Simulation summary

ZnSc4As4S (R3m), -1.5% uniaxial strain along [11-20], other dimensions held
functional: DFT (PBEsol)
harmonic mean of the directional hole effective masses: 1.832 m_0
E_strained − E_unstrained: 1.325 meV per atom
uniaxial stress (tension positive): -0.979 GPa

C6H8Cl2N2Pd (P2/c), (010) plane strained biaxially by +2%
functional: BEEF-vdW
harmonic mean of the directional hole effective masses: 1.273 m_0

SrCu6F8 (R-3)
functional: DFT (PBEsol)
remark: doubtful
harmonic mean of the directional hole effective masses: 5.925 m_0

GaAlN2 (C2/m)
functional: DFT (PBEsol)
harmonic mean of the directional hole effective masses: 0.293 m_0
Voigt–Reuss–Hill shear modulus: 85.81 GPa
Hill Young's modulus EH: 216.7 GPa
isotropic Poisson ratio (VRH): 0.263
polycrystalline longitudinal elastic wave velocity vl: 7.753 km/s

Au2CdSiS2Se2 (C2)
functional: DFT-LDA
harmonic mean of the directional hole effective masses: 0.604 m_0

Ba6SbP5 (P31m)
functional: BLYP
harmonic mean of the directional hole effective masses: 0.670 m_0

Rb2CaMgSb2 (Ima2)
functional: r2SCAN meta-GGA
remark: doubtful
harmonic mean of the directional hole effective masses: 1.540 m_0

LaAsO3 (R3m)
functional: DFT-LDA
remark: doubtful: it relaxed to a cell whose proportions differ from the given one's by over 8%
harmonic mean of the directional hole effective masses: 3.647 m_0
Voigt–Reuss–Hill shear modulus: 12.18 GPa
Hill Young's modulus EH: 33.69 GPa
elastic stiffness coefficient c11: 141.2 GPa
elastic stiffness coefficient c12: 110.5 GPa

Pb3 S4 Sr1 Te4 Zr2 (Amm2)
functional: DFT (PBEsol)
remark: doubtful: the gap is so narrow that the bands may be inverted
harmonic mean of the directional hole effective masses: 0.446 m_0

C40H24S2 (P-1), P = 2 GPa
functional: r2SCAN+D3(BJ)
harmonic mean of the directional hole effective masses: 0.717 m_0

As1 At3 (R-3)
functional: vdW-DF2
remark: doubtful
harmonic mean of the directional hole effective masses: 2.477 m_0

Cl6 Cr1 Mg1 Rb1 (P312), at the lattice parameters of RbMgCrBr6
functional: HSE06 hybrid DFT
remark: doubtful
harmonic mean of the directional hole effective masses: 6.343 m_0

S1 Se1 W1 (P-6m2), (0001) plane strained biaxially by -0.5%
functional: GLLB-SC
remark: doubtful
harmonic mean of the directional hole effective masses: 0.789 m_0

Ba1 F1 Ge1 K1 O3 (P-6m2)
functional: DFT (PBEsol)
remark: doubtful
harmonic mean of the directional hole effective masses: 1.623 m_0

ordered ZnS0.5Se0.25Te0.25 (P3m1), uniaxial [0001] strain of -2%
functional: DFT (PBEsol)
harmonic mean of the directional hole effective masses: 0.289 m_0
E_strained − E_unstrained: 3.278 meV per atom
uniaxial stress (tension positive): -2.194 GPa

orthorhombic potassium metaaluminate, (001) plane strained biaxially by -1.6%
functional: HSE06 hybrid DFT
remark: doubtful
harmonic mean of the directional hole effective masses: 3.307 m_0

Ga3Al2P3As2 (R3m)
functional: DFT (PBEsol)
harmonic mean of the directional hole effective masses: 0.208 m_0

HP1-silicon(IV) sulfide (P21/c), -3.6% strain along [001], no Poisson relaxation
functional: vdW-DF-C09
harmonic mean of the directional hole effective masses: 1.116 m_0
E_strained − E_unstrained: 8.278 meV per atom
uniaxial stress (tension positive): -3.455 GPa

SrMoS4 (I41/amd), +3% biaxial strain in the (001) plane
functional: TASK
harmonic mean of the directional hole effective masses: 2.200 m_0

Co2P2O7 (cobalt(II) pyrophosphate) (P21/c)
functional: r2SCAN meta-GGA
remark: doubtful
harmonic mean of the directional hole effective masses: 9.165 m_0

C10H14O4Pt (P-1)
functional: rVV10
remark: doubtful
harmonic mean of the directional hole effective masses: 2.328 m_0

ordered Ba0.5Ca0.5TiO3 (Amm2), (010) plane strained biaxially by +1.5%
functional: r2SCAN meta-GGA
harmonic mean of the directional hole effective masses: 1.374 m_0
E_strained − E_unstrained: 4.762 meV per atom
avg. in-plane stress (+ = tension): 4.368 GPa

Ba1 O8 P2 S1 (C2/m)
functional: r2SCAN meta-GGA
remark: doubtful
harmonic mean of the directional hole effective masses: 2.401 m_0

B3 N6 Na1 Pb2 Sr2 (Fmmm)
functional: AM05
remark: doubtful
harmonic mean of the directional hole effective masses: 0.551 m_0